Crystal	Symmetry	System	Method	Remark	Isotropic ⁷³Ge hyperfine coupling a [MHz]	Axial ⁷³Ge hyperfine coupling b (A∥ = a + 2b) [MHz]
diamond-cubic Ge	Fd-3m, no. 227	nearest-neighbor V_Ge–P_Ge pair, at the measured lattice, charge -2, spin 1/2, about Cs symmetry, nucleus: Ge with 4 Ge at 2.45 to 2.46 Å, 4.29 Å from the atom with the most spin, mean of 2 alike	PBEsol on HSE06 geometries	probably depends on the cell's size; sensitive to the k-mesh; the isotropic part lacks core polarization	-4.20	-1.13
rutile GeO2	-	Au_Ge center, charge 0, spin 1/2, about C2h symmetry, nucleus: Ge with 6 O at 1.82 to 1.93 Å, 2.94 Å from the atom with the most spin, mean of 2 alike	HSE	the isotropic part lacks core polarization	6.47	-0.15
zinc-blende Si0.5Ge0.5	F-43m, no. 216	Nb_Si center, an ordered alloy, charge 0, spin 1/2, about D2d symmetry, nucleus: Ge with 3 Si at 2.39 to 2.40 Å and 1 Nb at 2.54 Å, 2.54 Å from the atom with the most spin, mean of 4 alike	DD-PBE0 on HSE06 geometries	the isotropic part lacks core polarization	13.0	0.64